Calculated properties

Formula & System & Theory & Remark & Result \\
\hline
a-In–Ga–Zn–O with cation ratio In:Ga:Zn = 4:1:1 & O atom (bonded to 3 In; 3.15 Å from the defect) at an O vacancy (charge +2; the missing O was bonded to 4 In; nearest metals In at 2.0 Å, In at 2.6 Å, In at 2.6 Å, In at 2.7 Å and In at 3.6 Å) & r²SCAN & not checked against measurements; a learned potential made the glass; includes a lasting rearrangement of the glass; without the cell's charged background, about 0.2 eV higher per unit of positive charge; with the core hole its sign may differ & initial-state contribution to the O 1s binding energy shift from the average over O atoms in the defect-free film 0.28 eV; O 1s binding energy shift without final-state effects, relative to the same atom in the absence of the defect 0.17 eV \\
(101) face of alpha-cristobalite SiO$_2$ with 2.4 O-bound trimethylsilyl groups and 2.4 OH groups per square nanometre & N atom (in a molecule with no bond to the surface; bonded to 2 H and N; accepting an H bond from O) of intact adsorbed N2H4, coverage 0.61 per nm² & PBEsol ΔSCF on r2SCAN+rVV10 geometries & its lab check passed, but had no case like this; one of several forms of this termination & N 1s binding energy (referenced to the vacuum level of the adsorbate-free surface, calibrated to one measured line) 404.98 eV \\
β-Ga$_2$O$_3$ & substitutional molybdenum impurity at the gallium site (MoGa), on the Ga site with 6 O neighbours at a mean 2.00 Å, net spin 0 μB at charge +3 and 1 μB at charge +2, in a metastable form at charge +3 & DD-r2SCAN & the host also self-traps holes; such values missed their lab check & vertical emission energy for radiative hole capture at charge state +2 0.47 eV; vertical hole photoionization energy of the defect in charge state +3 2.82 eV \\
saturated AlN(10-10) with one Al–OH bond per topmost Al and one N–H bond per topmost N & band of the antisymmetric C-H stretch of CH3 bonded to N (the higher in wavenumber of 2 such; 5 modes per cell) at the reacting site after the step O-H* + Hf(NMe2)4 → O-Hf(NMe2)3* + HNMe2, 0.9 nm² cell & r2SCAN+rVV10 & noisy force constants; the product may have lower forms & Cartesian harmonic force constant k coupling the two atoms along their bond 28.9 eV/Å² \\